Computed values

Q: What does r2SCAN+SOC give for SrHgSn (space group P63mc) (-2% uniaxial strain along [0001])?
A: The density of states N(E) averaged over approximately EF ± 0.2 eV is 0.112 states/eV per atom, the E(ε) − E(0) is 0.542 meV per atom and the axial stress under uniaxial loading (tensile positive) is -0.333 GPa.

Task: estimate the GGA-PBEsol result for tetragonal KCd₂GaSe₄ (potassium cadmium gallium selenide) (space group #82).
Answer: electron effective mass m* 0.12 m_0

Q: What does PBEsol0 give for rhombohedral BiFeO₃ (space group #161)?
A: The calculated direct gap Eg,dir is 4.319 eV and the maximum atom-resolved spin moment is 4.042 μB.
As measured, it has an ordered moment of 3.75 μB (R3c, for Fe).

Q: What does HSE06 give for rhombohedral Be₂Mg₃Se₅ (beryllium magnesium selenide) (space group #160) (remark: without LO-TO splitting)?
A: The ω_max(Γ) is 554 cm^-1.

Task: estimate the HSEsol+SOC result for Sr4CaO5 (space group I4/m).
Answer: calculated E_gap 4.75 eV

Q: What does GGA-PBEsol give for rhombohedral BaLaTe₂ (barium lanthanum telluride) (space group #166) (biaxial ε∥ = -1%, (0001) plane)?
A: The atomic volume is 36.1 A^3/atom.

Q: What does HSE06 give for tetragonal Ba₃SrIn₄N₄ (barium strontium indium nitride) (space group #107)?
A: The ΔHf is -0.34 eV per atom.

Q: What does r²SCAN give for AlBN2 (space group Pmn21) (-1.5% biaxial strain in the (001) plane)?
A: The cell length a is 2.788 Å, the unit-cell parameter b is 4.941 Å, the c-axis length is 4.562 Å, the calculated density is 3.478 g/cm³, the mean NN distance is 1.628 Å and the minimum distance from N to its nearest neighbors is 1.530 Å.

Task: estimate the HISS result for triclinic Sc-In-Sn-Al compound ScInSnAl (space group #2).
Answer: atomic volume 21.2 A^3/atom

Task: estimate the r2SCAN+SOC result for orthorhombic Au-Pd-In compound AuPd₃In₂ (space group #38).
Answer: atomic volume 17.0 A^3/atom

Q: What does MACE-MPA-0 (machine-learned potential) give for LaPt2Mg2 (space group P4/mmm) (remark: without LO-TO splitting)?
A: The ω_max(Γ) is 319 cm^-1.

Task: estimate the DD-r2SCANH result for trigonal SrMg₂P₂O₈ (space group #147).
Answer: calculated E_gap 9.19 eV